DFT results

baddeleyite-type HfO2, defect pair of substitutional Nb on the Hf site and substitutional Sc on the Hf site, charge -1, spin 1/2, about C1 symmetry, nucleus: Hf with 7 O at 2.05 to 2.26 Å, 3.29 Å from the atom with the most spin by PBEsol on HSE06 geometries → N↑ − N↓ in the atom's Voronoi cell 0.001 electrons
hydroxylated wurtzite ZnO(0001), with 5.6 bridging OH per nm², ordered monolayer of the silanetriol C10H7F17O3Si (O-H* + R-Si(OH)3 → O-Si(OH)2R* + H2O, R = 1H,1H,2H,2H-perfluorodecyl), molecular coverage 3.7 nm⁻², 2 per periodic cell by rev-vdW-DF2 (remark: this kind of calculation missed its lab check; the polar slab has an unscreened field; such changes were mostly too negative; the silanes aren't cross-linked; protons moved, so the layer isn't quite the equation's product; includes a rearrangement of the surface) → work function change upon coating (vacuum level shift, no band bending) 4.13 eV
sphalerite (ZnS), substitutional Cu on the Zn site, each chemical potential set to the energy per atom of the pure element by rev-vdW-DF2 with HSE06 band edges (remark: not checked against measurements) → energy of defect formation with the Fermi level at the gap centre 1.31 eV, equilibrium charge state for a mid-gap Fermi level -1 e
reaction SiH3CH3* → CH3* + SiH3* on Si-terminated PtSi(011) (axes b < a < c) precovered with 4.4 PF3 per nm², supercell area of 1.58 nm² by harmonic transition-state theory on RPBE//rev-vdW-DF2 (remark: counts from the reactant's rearranged layer; the search may have missed a lower arrangement of the layer) → log10 of the unblocked reaction probability per gas-surface encounter at 300 °C (no blocking by the layer) -21.8
monoclinic As2Se3, substitutional Pb on the As site, at the 4e position coordinated by 3 Se atoms, mean bond length 2.43 Å, optimal growth conditions for incorporation, with Pb and As chemical potentials of -1.33 and -0.34 eV referenced to the pure elements by r2SCAN+rVV10 with HSE06 band edges (remark: not checked against measurements) → defect formation energy ΔH_D,q (q = +1, E_F = E_V) 0.65 eV, defect formation energy ΔH_D,q (q = -1, E_F = E_V) 1.55 eV, energy of defect formation with the Fermi level at the gap centre 0.55 eV
Ni(tmeda)Cl adsorbed on Al-terminated Ni2Al3(10-11), tmeda: tetramethylethylenediamine by RPBE//rev-vdW-DF2 (remark: the same calculation in rev-vdW-DF2 missed its lab check) → formation energy w.r.t. Ni(s) + CH4(g) + NH3(g) + HCl(g) + H2(g) 4.70 eV
beta-Si3N4, defect pair of substitutional P on the Si site and substitutional Ti on the Si site, charge 0, spin 1/2, about C1 symmetry, nucleus: Si with 4 N at 1.68 to 1.76 Å, 2.99 Å from the atom with the most spin by hybrid DFT (HSE06) → N↑ − N↓ in the atom's Voronoi cell 0.013 electrons, spin-up minus spin-down s occupation in the atom's PAW sphere 0.001 electrons, p-orbital spin population in the atom's PAW sphere 0.001 electrons, integrated d spin density inside the atomic PAW sphere 0.003 electrons
capacitor at V = 0 (film: wurtzite Al0.67Sc0.33N (0001), both electrodes: TiN (111) with Ti termination), 8 cation planes thick, ordered alloy with zigzag chains of the rarer cation, rock-salt TiN strained to fit the film, single domain, with Al in place of the metal of the electrode's first plane at its top interface, polarized away from the top interface, planes counted from the interface that the polarization points away from by r2SCAN+rVV10 (remark: not checked against measurements; the electrode is strained by up to 5.6%; an interface reacted) → layer-resolved out-of-plane cation–anion polar shift (cation layer 7) 0.52 angstrom, layer-resolved out-of-plane cation–anion polar shift (cation layer 8) 0.56 angstrom